Calculated properties

## HfSe10Ti4 (P-3m1, #164), uniaxial strain ε = +1.5% along [1-100]
PBE+D3(BJ) results
atomic volume: 21.4 Å^3/atom

## LiMo2O4 (Fd-3m, #227)
PBEsol results
atomic volume: 10.2 Å^3/atom